DFT (r2SCAN) predicts that a (110)-oriented BiSc3(BO3)4 surface (space group C2/c, no. 15) has a surface energy of 0.9 J/m2.

DFT (r2SCAN) predicts that a (10-12)-oriented surface of barium chromium nitride (Ba3CrN3) (space group P63/m, no. 176) (without spin polarization) has a surface energy of 0.6 J/m2.

r2SCAN+rVV10 gives the (203) surface of InGaS2 (space group Cmc21) (remark: perhaps lowered by a distortion) a surface energy of 0.7 J/m2.

r2SCAN+rVV10 predicts that a (001)-oriented surface of cesium gold hydride (Cs2AuH2) (space group I4/mmm, no. 139) has a surface energy of 0.1 J/m2.